First-principles data

- Ti2FeRuAl4 intermetallic (P-4m2, tetragonal): ωB97X (remark: doubtful: it includes the strain energy of another functional's geometry) TiRuAl2–TiFeAl2 mixing energy (F-43m endmembers as reference) 2.534 meV/atom
- Ti4Fe3RuAl8 intermetallic (P-43m, cubic): vdW-DF2 TiRuAl2–TiFeAl2 mixing energy (F-43m endmembers as reference) 2.189 meV/atom